DFT results

hydroxyl-terminated hexagonal La₂O₃(0001) with a surface OH density of 10.0 nm⁻², reaction O-H* + O-AlEt2* → (O)2AlEt* + C2H6 (later ligand exchange; following O-H* + AlEt3 → O-AlEt2* + C2H6; the grafted Al is bonded to one O and one OH of the surface), 1.20 nm² cell / r²SCAN+rVV10 (remark: may be largely strain; other bonds change too) / Al-O internuclear distance across the new bond in the optimized product structure: 1.77 Å
α-Al₂O₃(0001) hydroxylated to 15.3 bridging OH/nm², reaction O-H* + Al2Me6 → O-Al2Me5* + CH4 (first ligand exchange), 1.37 nm² cell / r²SCAN+rVV10 / post-reaction bond distance R(Al-O) of the newly formed bond: 1.87 Å